At the SevenNet-l3i5+D3(BJ) (machine-learned potential) level, monoclinic LiSeO3F (No. 12) shows an E_f of -1.30 eV atom⁻¹.

At the HSE06 level, In3AlGa2Sb6 (P31m) shows an E_f of -0.21 eV atom⁻¹.

According to PBEsol, InSnSb2 (R-3m) has an E_f of -0.02 eV atom⁻¹.

At the r²SCAN level, orthorhombic ordered Sc0.5In0.25Ga0.25N (No. 65) shows an E_f of -1.05 eV atom⁻¹.

According to BLYP, monoclinic Li2Pb2Se3 (No. 12) has an E_f of -0.93 eV atom⁻¹.

At the LAK level, tetragonal TiVPd2Si4 (No. 123) shows an E_f of -0.23 eV atom⁻¹.

At the r²SCAN level, monoclinic LuTaS4 (No. 13) shows an E_f of -1.54 eV atom⁻¹.

At the PET-OMat-S (machine-learned potential) level, monoclinic MgPb2SnTe4 (No. 10) shows an E_f of -0.47 eV atom⁻¹.

At the PBEsol level, hexagonal Ag3Rh (No. 194) shows an E_f of 0.24 eV atom⁻¹.

According to LDA, La2RuPtSi6 (Amm2) has an E_f of -0.85 eV atom⁻¹.

According to MS1, monoclinic Pd5Sn (No. 12) has an E_f of -0.39 eV atom⁻¹.

According to PET-OMat-S+D3(BJ) (machine-learned potential), tetragonal ordered Mg0.5Cd0.5SiP2 (No. 82) has an E_f of -0.31 eV atom⁻¹.